Computed values

a-InGaZnO₄ (cooling rate 3 K/ps), O atom (bonded to 1 In, 1 Ga and 2 Zn at 1.92 to 2.17 Å), sample 1, generated by quenching, no defect introduced / LAK on r²SCAN geometries (remark: such values missed their lab check; a learned potential made the glass) / ¹⁷O NMR quadrupolar coupling parameter C_Q: 1.69 MHz